Computed values

crystal, system, method, remark, N 1s core-level shift (CLS) vs. N bonded to 2 C and Si in gas-phase BDEAS [eV], initial-state part of the N 1s shift (relative to N bonded to 2 C and Si in gaseous SiH2(NEt2)2) [eV], final-state (screening) part of the N 1s shift (relative to N bonded to 2 C and Si in gaseous SiH2(NEt2)2) [eV]
"dried amorphous SiO₂ surface with strained, exposed Si and a free OH density of 1.4 nm⁻²", "N atom (bonded to 2 C and Si) of intact adsorbed SiH2(NEt2)2, surface concentration Γ = 0.69 nm⁻²", r²SCAN ΔSCF on r²SCAN+rVV10 geometries, "not checked against measurements; one small patch, and a learned potential made the glass; the surface is metastable, as it has a lower form; at best metastable, as a reacted form is lower", 1.13, 1.77, -0.64